gaseous Sb2⁻, doublet, anion of: diantimony by ωB97X-D3(BJ) -> Hirshfeld net atomic charge on each antimony -0.50 e, Hirshfeld spin population per Sb atom 0.50